With r2SCAN + transition-state theory with r2SCAN vibrations, we obtain for AuAl (space group P21/m, monoclinic) (no deviation from stoichiometry, 92° between the a and c axes) (remark: this method missed its lab check on diffusion in compounds; a lower path may exist) a Arrhenius activation energy at 300 °C of the net-transport (not tracer) diffusivity of Al (across (001)) of 1.68 eV, a log10 of the net-transport (not tracer) diffusivity of Al in cm²/s at 100 °C (across (001)) of -23.3, a log10 of the net-transport (not tracer) diffusivity of Al in cm²/s at 300 °C (across (001)) of -15.4, a log10 of the net-transport (not tracer) diffusivity of Al in cm²/s at 400 °C (across (001)) of -13.2, a pre-exponential factor D0 for net-transport (not tracer) diffusion of Al across (001) of 0.2 cm²/s and an activation volume of the net-transport (not tracer) diffusivity of Al (across (001)) of 0.80 atomic volumes.

With PBEsol, we obtain for Be/Ge co-substituted wurtzite GaN with cation-site fractions of 8.33% Be and 8.33% Ge (zero external stress, random alloy modelled by one Ga40Be4Ge4N48 SQS) (remark: the same calculation in r2SCAN+rVV10 missed its lab check) a high-frequency dielectric constant perpendicular to the c axis of 5.82 and a high-frequency dielectric constant parallel to the c axis of 6.05.

Calculations on a Ga atom (bonded to 5 O; 4.00 Å from the defect) at an O vacancy holding one H (charge -1; as H on metal; the missing O was bonded to 3 Ga; nearest metals Ga at 1.6 Å, In at 1.8 Å, Ga at 2.1 Å, Ga at 3.1 Å and Ga at 3.4 Å) in amorphous In-Ga oxide (In:Ga = 1:5) with HSE06 on r2SCAN geometries (remark: such values missed their lab check; a learned potential made the glass; metals trap two of the electrons, and in HSE06 such forms are almost never as stable as charge +1; the sign means little, as η is near 1) yield a ⁷¹Ga quadrupole coupling constant (C_Q) of -12.8 MHz.

With PBEsol (partly with r2SCAN force constants) + T-matrix and Boltzmann transport, we obtain for a Mg substitutional on B (Mg(B)) in c-boron nitride (BTE-RTA, T = 300 K, q = -1, n_def = 1e20 cm⁻³, carrier-phonon scattering not included) (remark: the same calculation in r2SCAN missed its lab check on dopants that give free carriers; the defect's scattering is probably a little low) a phonon frequency at 50% cumulative lattice thermal conductivity of 6.4 THz and a Λph at 50% cumulative κph of 390 nm.